{"formula": "tetragonal Ir₅VNb₄ (1 1 0)", "sg": "P4/mmm", "case": "film thickness 6.0 Å", "xc": "r2SCAN meta-GGA", "mean nearest-neighbor separation [Å]": 2.610, "z_max − z_min of the slab's atomic positions [Å]": 4.287, "separation of the closest pair of atoms [Å]": 2.495}
{"formula": "Ba3IrO7", "sg": "P4/mbm", "case": "(100) surface, 3.9 Å film", "xc": "r2SCAN meta-GGA", "mean nearest-neighbor separation [Å]": 2.129, "z_max − z_min of the slab's atomic positions [Å]": 2.236, "separation of the closest pair of atoms [Å]": 1.847}
{"formula": "cubic RhSr₂ (3 1 1)", "sg": "Fm-3m", "case": "film thickness 10.9 Å", "xc": "r2SCAN meta-GGA", "mean nearest-neighbor separation [Å]": 2.923, "z_max − z_min of the slab's atomic positions [Å]": 9.848, "separation of the closest pair of atoms [Å]": 2.819}
{"formula": "monoclinic RhTeBr", "sg": "C2/m", "case": "two-dimensional crystal, thickness 1 layer", "xc": "HSE06+D3", "mean nearest-neighbor separation [Å]": 2.584, "z_max − z_min of the atomic positions [Å]": 2.934, "cell length a [Å]": 3.705, "cell parameter along the b axis [Å]": 6.720}
{"formula": "monoclinic PtNbS₂Se₂", "sg": "Pm", "case": "two-dimensional crystal, 2-layer slab", "xc": "r²SCAN+D3(BJ)", "mean nearest-neighbor separation [Å]": 2.456, "z_max − z_min of the atomic positions [Å]": 9.334, "average interlayer distance d [Å]": 5.972}
{"formula": "tetragonal NiRh₄ (0 0 1)", "sg": "I4/mmm", "case": "film thickness 18.2 Å", "xc": "r2SCAN meta-GGA", "mean nearest-neighbor separation [Å]": 2.596, "z_max − z_min of the slab's atomic positions [Å]": 16.22, "separation of the closest pair of atoms [Å]": 2.558}
{"formula": "rhombohedral Zn₂Zr₃Sc₂ (11-20)", "sg": "R3m", "case": "film thickness 11.9 Å", "xc": "r2SCAN meta-GGA", "mean nearest-neighbor separation [Å]": 2.801, "z_max − z_min of the slab's atomic positions [Å]": 10.03, "separation of the closest pair of atoms [Å]": 2.585}
{"formula": "TlCdCrCl6", "sg": "P312", "case": "(11-20) surface, 9.7 Å film", "xc": "HSE06 hybrid DFT", "mean nearest-neighbor separation [Å]": 2.423, "z_max − z_min of the slab's atomic positions [Å]": 9.720, "separation of the closest pair of atoms [Å]": 2.245}